Simulation summary

| Formula | Case | Method | Remark | Result |
|---|---|---|---|---|
| IrH(ad) + H(ad) → Ir(ad) + H2(ad) on Ir(111) | - | harmonic transition-state theory on RPBE//rev-vdW-DF2 | probably too high; no saddle, and the path may rise further | log₁₀(k1/s⁻¹), forward step, per site with θ = 1 for each adsorbed reactant, T = 200 °C 6.2; log₁₀(k1/s⁻¹), forward step, per site with θ = 1 for each adsorbed reactant, T = 300 °C 7.9; log₁₀(k1/s⁻¹), forward step, per site with θ = 1 for each adsorbed reactant, T = 400 °C 9.1; log₁₀(k_−1/s⁻¹), reverse step, per site with θ = 1 for each reacting adsorbate, T = 300 °C 12.4 |
| CH3NCO* fragmentation step giving CH3N* + CO* on an Ru(10-11) slab | - | harmonic transition-state theory on optB88-vdW//rev-vdW-DF2 | the same calculation in rev-vdW-DF2 missed its lab check on barriers | log10 of the forward rate constant in s⁻¹ at 200 °C 9.1; log10 of the forward rate constant in s⁻¹ at 300 °C 9.8; log10 of the forward rate constant in s⁻¹ at 400 °C 10.4; log₁₀(k_−1/s⁻¹), reverse step, per site with θ = 1 for each reacting adsorbate, T = 300 °C -1.1; log10 of the reactive sticking coefficient at 300 °C 0.0 |
| H-transfer step from adsorbed SiH2Cl to the Mo(110) surface, SiH2Cl* → SiHCl* + H* | - | harmonic transition-state theory on optB88-vdW//rev-vdW-DF2 | the same calculation in rev-vdW-DF2 missed its lab check on barriers | log10 of the forward rate constant in s⁻¹ at 200 °C 11.6; log10 of the forward rate constant in s⁻¹ at 300 °C 11.8; log10 of the forward rate constant in s⁻¹ at 400 °C 11.9; log₁₀(k_−1/s⁻¹), reverse step, per site with θ = 1 for each reacting adsorbate, T = 300 °C 8.3 |
| surface decomposition of Si2H6* to SiH3SiH2* + H* on the Si termination of TiSi2(111) in the C54 phase | - | harmonic transition-state theory on r2SCAN+rVV10//rev-vdW-DF2 | the same calculation in rev-vdW-DF2 missed its lab check on barriers | log10 of the forward rate constant in s⁻¹ at 200 °C 11.8; log10 of the forward rate constant in s⁻¹ at 300 °C 11.9; log10 of the forward rate constant in s⁻¹ at 400 °C 12.0; log₁₀(k_−1/s⁻¹), reverse step, per site with θ = 1 for each reacting adsorbate, T = 300 °C 9.2; log10 of the reactive sticking coefficient at 300 °C 0.0 |
| dissociation of Ta(NH2)I4* into Ta(NH)I4* and H* on N-terminated ε-TaN(10-11) | - | harmonic transition-state theory on RPBE//rev-vdW-DF2 | the barrier may be far too high, as the path may not begin at the reactant's lowest pose | log10 of the forward rate constant in s⁻¹ at 200 °C 2.4; log10 of the forward rate constant in s⁻¹ at 300 °C 4.2; log10 of the forward rate constant in s⁻¹ at 400 °C 5.5; log₁₀(k_−1/s⁻¹), reverse step, per site with θ = 1 for each reacting adsorbate, T = 300 °C -4.5 |
| dissociation of adsorbed Si3H8 into adsorbed SiH3SiH2SiH2 and H on the Co/Si-terminated CoSi(100) surface | - | harmonic transition-state theory on RPBE//rev-vdW-DF2 | an adsorbate has partly split; it probably has a faster way to split; no saddle was found on the path | log10 of the forward rate constant in s⁻¹ at 200 °C 11.7; log10 of the forward rate constant in s⁻¹ at 300 °C 12.1; log10 of the forward rate constant in s⁻¹ at 400 °C 12.4; log₁₀(k_−1/s⁻¹), reverse step, per site with θ = 1 for each reacting adsorbate, T = 300 °C 10.2 |
| reaction Co(iPr-amd)* + H* → Co* + HiPr-amd* on Co(0001) | HiPr-amd: N,N'-diisopropylacetamidine, iPr-amd: N,N'-diisopropylacetamidinate | harmonic transition-state theory on optB88-vdW//rev-vdW-DF2 | the same calculation in rev-vdW-DF2 missed its lab check on barriers; the saddle is only one stage's, and another may be higher; DFT didn't follow the whole path | log₁₀(k1/s⁻¹), forward step, per site with θ = 1 for each adsorbed reactant, T = 200 °C -3.6; log₁₀(k1/s⁻¹), forward step, per site with θ = 1 for each adsorbed reactant, T = 300 °C -0.6; log₁₀(k1/s⁻¹), forward step, per site with θ = 1 for each adsorbed reactant, T = 400 °C 1.4; log₁₀(k_−1/s⁻¹), reverse step, per site with θ = 1 for each reacting adsorbate, T = 300 °C 5.4 |
| SiFI2(ads) → SiFI(ads) + I(ads) on hexagonal MoSi2(10-11) (Si termination) | - | harmonic transition-state theory on rev-vdW-DF2 | this method missed its lab check on barriers; an adsorbate has partly split; the surface itself rearranges | log10 of the forward rate constant in s⁻¹ at 200 °C 10.5; log10 of the forward rate constant in s⁻¹ at 300 °C 10.8; log10 of the forward rate constant in s⁻¹ at 400 °C 11.0 |
| reaction Cu(acac)* + H* → Cu* + Hacac* on Al-terminated θ-CuAl2(001) | Hacac: acetylacetone (enol), acac: acetylacetonate | harmonic transition-state theory on optB88-vdW//rev-vdW-DF2 | the same calculation in rev-vdW-DF2 missed its lab check on barriers; the surface itself rearranges | log₁₀(k1/s⁻¹), forward step, per site with θ = 1 for each adsorbed reactant, T = 200 °C -2.6; log₁₀(k1/s⁻¹), forward step, per site with θ = 1 for each adsorbed reactant, T = 300 °C 0.2; log₁₀(k1/s⁻¹), forward step, per site with θ = 1 for each adsorbed reactant, T = 400 °C 2.1; log₁₀(k_−1/s⁻¹), reverse step, per site with θ = 1 for each reacting adsorbate, T = 300 °C 8.5 |
| the reaction AlI2* + NiCl2* → AlClI2* + NiCl* on Al/Ni-terminated NiAl(110) | - | harmonic transition-state theory on r2SCAN+rVV10//rev-vdW-DF2 | the same calculation in rev-vdW-DF2 missed its lab check on barriers; further bonds break past the saddle | log₁₀(k1/s⁻¹), forward step, per site with θ = 1 for each adsorbed reactant, T = 200 °C 7.4; log₁₀(k1/s⁻¹), forward step, per site with θ = 1 for each adsorbed reactant, T = 300 °C 8.3; log₁₀(k1/s⁻¹), forward step, per site with θ = 1 for each adsorbed reactant, T = 400 °C 9.0 |
| dissociation of adsorbed (CH3)3CNH2 into adsorbed (CH3)3CNH and H on the N/Ti-terminated TiN(100) surface | - | harmonic transition-state theory on rev-vdW-DF2 | this method missed its lab check on barriers | log10 of the forward rate constant in s⁻¹ at 200 °C 2.9; log10 of the forward rate constant in s⁻¹ at 300 °C 4.6; log10 of the forward rate constant in s⁻¹ at 400 °C 5.8; log₁₀(k_−1/s⁻¹), reverse step, per site with θ = 1 for each reacting adsorbate, T = 300 °C 9.0; log10 of the reactive sticking coefficient at 300 °C -3.8 |
| dissociation of adsorbed Al(CH3)3Cl into adsorbed Al(CH3)3 and Cl on the Al/Ir-terminated IrAl(110) surface | - | harmonic transition-state theory on RPBE//rev-vdW-DF2 | further bonds break past the saddle | log10 of the forward rate constant in s⁻¹ at 200 °C 10.9; log10 of the forward rate constant in s⁻¹ at 300 °C 11.3; log10 of the forward rate constant in s⁻¹ at 400 °C 11.5 |
| reaction TiI4* + SiI3* → TiI3* + SiI4* on Si-terminated TiSi(210) (axes b < c < a) | - | harmonic transition-state theory on r2SCAN+rVV10//rev-vdW-DF2 | the same calculation in rev-vdW-DF2 missed its lab check on barriers; an adsorbate has partly split; close to its periodic image, so may depend on the cell's size; a lower path, on which other bonds change too, may exist; a much lower path may exist | log₁₀(k1/s⁻¹), forward step, per site with θ = 1 for each adsorbed reactant, T = 200 °C -13.0; log₁₀(k1/s⁻¹), forward step, per site with θ = 1 for each adsorbed reactant, T = 300 °C -8.6; log₁₀(k1/s⁻¹), forward step, per site with θ = 1 for each adsorbed reactant, T = 400 °C -5.5; log₁₀(k_−1/s⁻¹), reverse step, per site with θ = 1 for each reacting adsorbate, T = 300 °C -8.5 |
| SiH2N(CH3)2* → N(CH3)2* + SiH2* on Si-terminated PtSi(011) (lattice parameters b < a < c) | - | harmonic transition-state theory on rev-vdW-DF2 | this method missed its lab check on barriers | log10 of the forward rate constant in s⁻¹ at 200 °C 8.1; log10 of the forward rate constant in s⁻¹ at 300 °C 9.0; log10 of the forward rate constant in s⁻¹ at 400 °C 9.7; log₁₀(k_−1/s⁻¹), reverse step, per site with θ = 1 for each reacting adsorbate, T = 300 °C 8.3 |
| Si(CH3)(CHCH2)* fragmentation step giving SiCH3* + CH2CH* on an Cu(111) slab | - | harmonic transition-state theory on r2SCAN+rVV10//rev-vdW-DF2 | the same calculation in rev-vdW-DF2 missed its lab check on barriers; the saddle has no imaginary mode on a rigid slab | log10 of the forward rate constant in s⁻¹ at 200 °C 6.8; log10 of the forward rate constant in s⁻¹ at 300 °C 7.8; log10 of the forward rate constant in s⁻¹ at 400 °C 8.5; log₁₀(k_−1/s⁻¹), reverse step, per site with θ = 1 for each reacting adsorbate, T = 300 °C 11.8 |
| the reaction Co(cyclo[C(CHCH3)CHCHCHCH])(EtCp)* → Co(EtCp)* + cyclo[C(CHCH3)CHCHCHCH]* on Al/Co-terminated CoAl(110) | - | harmonic transition-state theory on optB88-vdW//rev-vdW-DF2 | the same calculation in rev-vdW-DF2 missed its lab check on barriers; no saddle, as the path falls straight to the products | log10 of the forward rate constant in s⁻¹ at 200 °C 13.0; log10 of the forward rate constant in s⁻¹ at 300 °C 13.1; log10 of the forward rate constant in s⁻¹ at 400 °C 13.1; log₁₀(k_−1/s⁻¹), reverse step, per site with θ = 1 for each reacting adsorbate, T = 300 °C 1.4 |